DFT results

Compound; Symmetry; Functional; Result
CoNiAs6; C2/m; DFT (r2SCAN); "minimum Co–As interatomic distance 2.33 Å; minimum Ni–As interatomic distance 2.36 Å"
cinnabar (HgS); P3221; r2SCAN+rVV10; minimum Hg–S interatomic distance 2.39 Å